First-principles data

At the r2SCAN level, Mg3AsBr3 (space group Pm, No. 6) (remark: doubtful) shows a hole conductivity effective mass (directional harmonic mean) of 0.565 mₑ.

According to HSE06+D3(BJ), RbTaOI2Br2 (space group C2, No. 5) (remark: doubtful) has a hole conductivity effective mass (directional harmonic mean) of 0.703 mₑ.

At the mBJ level, CaCdZn2Te4 (space group P-4m2) shows a hole conductivity effective mass (directional harmonic mean) of 0.839 mₑ.

According to PBEsol, CsPbBiF6 (space group P312, No. 149) (remark: doubtful) has a hole conductivity effective mass (directional harmonic mean) of 2.970 mₑ.

At the r2SCAN level, ZrAuGa (space group F-43m) shows a hole conductivity effective mass (directional harmonic mean) of 0.557 mₑ, a Voigt–Reuss–Hill shear modulus of 54.46 GPa, a Young's modulus (Voigt–Reuss–Hill average) of 143.3 GPa, a stiffness matrix element C11 of 179.7 GPa and a stiffness matrix element C12 of 104.0 GPa.

According to PBEsol, Al5P4As (space group Imm2) has a hole conductivity effective mass (directional harmonic mean) of 0.437 mₑ, a Voigt–Reuss–Hill shear modulus of 44.50 GPa, a Young's modulus (Voigt–Reuss–Hill average) of 113.4 GPa, a νH of 0.275 and a Vickers hardness (empirical model) of 6.720 GPa.

At the mTASK level, Ba2Mg4P2SbAs (space group I4mm, No. 107) shows a hole conductivity effective mass (directional harmonic mean) of 0.603 mₑ.

At the LDA level, HgBeZn2S2Se2 (space group P2) shows a hole conductivity effective mass (directional harmonic mean) of 0.256 mₑ.

According to PBEsol+SOC, magnesium germanium nitride (MgGeN2) (space group P6_3/mmc, No. 194) has a hole conductivity effective mass (directional harmonic mean) of 1.268 mₑ.

According to r2SCAN, Cu2Ga2SO3 (space group Cm, No. 8) (remark: doubtful) has a hole conductivity effective mass (directional harmonic mean) of 0.784 mₑ.

At the mTASK level, VBrCl (space group P3m1, No. 156) (remark: not the ground state; doubtful) shows a hole conductivity effective mass (directional harmonic mean) of 3.719 mₑ.

At the MS0 level, GaAlB3N5 (space group R3m, No. 160) shows a hole conductivity effective mass (directional harmonic mean) of 0.920 mₑ.

According to TASK, MgScIrSi (space group F-43m, No. 216) has a hole conductivity effective mass (directional harmonic mean) of 0.389 mₑ.

According to rMGGAC, Ba2AuAlO4 (space group P4/mmm) (remark: doubtful) has a hole conductivity effective mass (directional harmonic mean) of 1.402 mₑ.

According to vdW-DF2, LuMgNO (space group P4/mmm, No. 123) has a hole conductivity effective mass (directional harmonic mean) of 0.268 mₑ.

At the r2SCAN level, Mg2Cd2HgSe5 (space group Imm2, No. 44) shows a hole conductivity effective mass (directional harmonic mean) of 0.356 mₑ.

According to LDA, PbGe2SeTe2 (space group P3m1, No. 156) (remark: doubtful) has a hole conductivity effective mass (directional harmonic mean) of 0.096 mₑ.

At the PBEsol level, CdZn4S4Se (space group Imm2) shows a hole conductivity effective mass (directional harmonic mean) of 0.346 mₑ, a Voigt–Reuss–Hill shear modulus of 28.89 GPa, a Young's modulus (Voigt–Reuss–Hill average) of 76.44 GPa, a νH of 0.323 and an isotropic aggregate VP of 4.886 km/s.

According to LAK, InAlN2 (space group P3m1, No. 156) (uniaxial strain ε = +0.5% along [0001]) has a hole conductivity effective mass (directional harmonic mean) of 0.531 mₑ, a total energy per atom referenced to zero strain of 0.273 meV/atom and a stress along the uniaxial loading direction (positive for tension) of 1.521 GPa.

At the PBEsol level, LiTaO2 (space group P6_3/mmc, No. 194) shows a hole conductivity effective mass (directional harmonic mean) of 0.649 mₑ, a Voigt–Reuss–Hill shear modulus of 115.4 GPa, a Young's modulus (Voigt–Reuss–Hill average) of 283.1 GPa, a stiffness matrix element C11 of 478.7 GPa, a stiffness matrix element C12 of 119.2 GPa and a stiffness matrix element C13 of 48.72 GPa.

At the PBEsol level, Lu2BiPO8 (space group C2, No. 5) (remark: doubtful) shows a hole conductivity effective mass (directional harmonic mean) of 3.990 mₑ.

At the r2SCAN level, Zn3WN4 (space group I-42m, No. 121) (remark: doubtful) shows a hole conductivity effective mass (directional harmonic mean) of 0.856 mₑ.

At the MVS level, BeCuAlSe3 (space group Cm, No. 8) (remark: doubtful) shows a hole conductivity effective mass (directional harmonic mean) of 1.027 mₑ.

At the r2SCAN+D3(BJ) level, Bi3AsTe6 (space group R3m, No. 160) shows a hole conductivity effective mass (directional harmonic mean) of 0.145 mₑ.